First-principles data

initially clean Ru(0001) after adsorption of 15.9 O atoms per nm² (0.76 nm² cell) was studied in r2SCAN+rVV10 (remark: this method missed its lab check on level shifts), where its WF equals 6.51 eV and its modification-induced work function change, ΔΦ equals 1.43 eV.

Within r²SCAN, an isolated 3.07 nm thick (111) slab of cubic scandium trialuminide (space group Pm-3m) (13 atomic layers, with 3.5 N atoms/nm² adsorbed in an ordered layer on the top face) (remark: this method missed its lab check on elements' work functions) is found to have an average work function of the top and bottom surfaces of 4.55 eV.

Within r2SCAN+rVV10, initially clean Mo(100) after adsorption of 2.5 F atoms per nm² (0.79 nm² cell) (remark: a rebuilt layer, which a real surface needn't reach; r2SCAN+rVV10's magnetism here may be an artefact; this method missed its lab check on level shifts) is found to have a WF of 4.39 eV and a modification-induced work function change, ΔΦ of 0.24 eV.

Within RPBE on rescaled r2SCAN geometries, an isolated 0.66 nm thick (111) slab of cubic metallic rhodium (space group Fm-3m) (3 atomic layers, with 8 O atoms/nm² adsorbed in an ordered layer on the top face) (remark: this method missed its lab check on elements' work functions) is found to have an average work function of the top and bottom surfaces of 5.44 eV.

Within GGA-PBEsol, a free-standing 1.26 nm diameter [110] nanowire of Pt (space group Fm-3m) (23 atoms per repeat) (remark: this method missed its lab check on elements' work functions) is found to have a work function Φ of 5.58 eV.

an adlayer of atomic P on Si-terminated IrSi(011) (axes b < a < c) (1.57 nm² cell) was studied in rev-vdW-DF2 (remark: lies above a mixture of thinner and denser layers in rev-vdW-DF2), where its work function Φ at 2.5 nm⁻² equals 4.96 eV, its Bader net charge per adsorbed species (mean) at 2.5/nm² equals -0.55 e, its work function Φ at 12.7 nm⁻² equals 5.10 eV and its Bader net charge per adsorbed species (mean) at 12.7/nm² equals -0.13 e.

Within RPBE on rescaled r2SCAN geometries, an isolated [010] nanowire with a diameter of 0.81 nm, made of orthorhombic titanium disilicide (space group Fddd) (with a the shortest axis and c the longest, 30 atoms per repeat, as Ti10Si20) (remark: this method missed its lab check on elements' work functions; partly reconstructed from the ideal cut) is found to have a work function Φ of 3.77 eV.

Within r2SCAN+rVV10, an inhibitor layer of ethanethiol (bound by EtSH → C2H5S* + ½ H2) on clean TiN(100) surface (1.78 nm² cell, 0.6 molecules per nm²) is found to have an electron work function of 3.07 eV.

N-covered Al3Ta(110) surface with Al termination (atomic N adlayer) (1.4 nm² cell) was studied in rev-vdW-DF2 (remark: the surface itself rearranges; lies above a mixture of thinner and denser layers in rev-vdW-DF2), where its work function Φ at 4.3 nm⁻² equals 4.04 eV and its work function Φ at 6.5 nm⁻² equals 4.23 eV.

Within r2SCAN+rVV10, a pseudomorphic Co film on Cu(111) (1 monolayer) is found to have a WF of 5.55 eV, a closest film–substrate contact to Cu, first film layer of 2.52 Å, a mean Bader charge per first-layer atom of 0.01 e, an unsigned Hirshfeld spin moment per atom in the outermost layer of 1.80 Bohr magnetons and a top-layer d-band center, εd − EF of -1.52 eV.

initially clean Ag(100) after adsorption of 18.1 Br atoms per nm² (1.33 nm² cell) was studied in rev-vdW-DF2//r2SCAN+rVV10 (remark: a rebuilt layer, which a real surface needn't reach; r2SCAN+rVV10 missed its lab check on level shifts), where its WF equals 6.09 eV and its modification-induced work function change, ΔΦ equals 1.56 eV.

initially unpassivated RuAl(110) with fluorine adsorbed to an areal density of 23.9 atoms/nm² (1.00 nm² cell) was studied in r2SCAN+rVV10 (remark: a rebuilt layer, which a real surface needn't reach; r2SCAN+rVV10's magnetism here may be an artefact; this method missed its lab check on level shifts), where its WF equals 6.41 eV and its modification-induced work function change, ΔΦ equals 1.57 eV.

oxygen adatom layer on the NiAl(110) surface exposing both aluminum and nickel (0.94 nm² cell) was studied in rev-vdW-DF2 (remark: lies above a mixture of thinner and denser layers in rev-vdW-DF2), where its work function Φ at 6.4 nm⁻² equals 5.46 eV and its Bader net charge per adsorbed species (mean) at 6.4/nm² equals -1.52 e.

Within rev-vdW-DF2, NH3 on CoSi2(110) with mixed Co/Si termination (1.21 nm² cell) (remark: at best metastable in rev-vdW-DF2; the program warned about an electronic state) is found to have a work function Φ at 6.6 nm⁻² of 2.44 eV and a Bader net charge per adsorbed species (mean) at 6.6/nm² of -0.08 e.

initially bare Cu(100), after adsorbing 1.0 Cl per nm² (1.01 nm² cell) was studied in RPBE//r2SCAN+rVV10 (remark: r2SCAN+rVV10 missed its lab check on level shifts), where its WF equals 4.44 eV and its modification-induced work function change, ΔΦ equals 0.10 eV.

an adlayer of atomic Cl on Al/Co-terminated CoAl(110) (0.91 nm² cell) was studied in rev-vdW-DF2, where its work function Φ at 9.9 nm⁻² equals 5.94 eV and its Bader net charge per adsorbed species (mean) at 9.9/nm² equals -0.68 e.

Within rev-vdW-DF2, an adlayer of CH3O on Ir(111) (1.03 nm² cell) is found to have a work function Φ at 1.0 nm⁻² of 5.02 eV, a Bader net charge per adsorbed species (mean) at 1.0/nm² of -0.39 e, a work function Φ at 2.9 nm⁻² of 4.75 eV, a Bader net charge per adsorbed species (mean) at 2.9/nm² of -0.39 e, a work function Φ at 4.8 nm⁻² of 4.57 eV and a Bader net charge per adsorbed species (mean) at 4.8/nm² of -0.39 e.

CH adlayer on the Al-terminated Al3Ti (110) facet (1.4 nm² cell) was studied in rev-vdW-DF2, where its work function Φ at 0.7 nm⁻² equals 4.23 eV, its Bader net charge per adsorbed species (mean) at 0.7/nm² equals -1.83 e, its work function Φ at 2.1 nm⁻² equals 4.17 eV, its Bader net charge per adsorbed species (mean) at 2.1/nm² equals -1.84 e, its work function Φ at 4.3 nm⁻² equals 4.03 eV and its work function Φ at 6.4 nm⁻² equals 3.95 eV.

one Mo atom on free-standing graphene with a trivacancy (where it lands, in a periodic sheet of 69 atoms) was studied in r2SCAN+rVV10, where its Φ (atom side) equals 4.79 eV.

Within PBEsol on rescaled r2SCAN geometries, a free-standing 1.17 nm thick (010) film of NiSi (space group Pnma) (7 atomic layers, with 3.5 F atoms/nm² adsorbed in an ordered layer on the top face) (remark: this method missed its lab check on elements' work functions) is found to have an average work function of the top and bottom surfaces of 5.08 eV.

F adlayer on δ-Ni2Si (100) with Ni termination, indexed with b < a < c (1.05 nm² cell) was studied in rev-vdW-DF2, where its work function Φ at 1.0 nm⁻² equals 5.14 eV, its Bader net charge per adsorbed species (mean) at 1.0/nm² equals -0.86 e, its work function Φ at 3.8 nm⁻² equals 5.76 eV and its Bader net charge per adsorbed species (mean) at 3.8/nm² equals -0.84 e.

a pseudomorphic Cu film on Nb(110) (1 monolayer) was studied in r2SCAN+rVV10, where its WF equals 3.84 eV, its closest film–substrate contact to Nb, first film layer equals 2.59 Å, its mean Bader charge per first-layer atom equals -0.34 e, its unsigned Hirshfeld spin moment per atom in the outermost layer equals 0.00 Bohr magnetons and its top-layer d-band center, εd − EF equals -2.75 eV.

A free-standing 0.8 nm diameter [100] nanowire of WSi2 (space group I4/mmm) (12 atoms per repeat, as W4Si8) was studied in RPBE on rescaled r2SCAN geometries (remark: this method missed its lab check on elements' work functions), where its work function Φ equals 4.49 eV.